Calculated properties

At the rVV10 level, La<sub>5</sub>Si<sub>3</sub> (I4/mcm, #140) shows a lattice constant a of 8.060 Å and a lattice constant c of 14.027 Å. Measurements on it find a = 7.95 Å.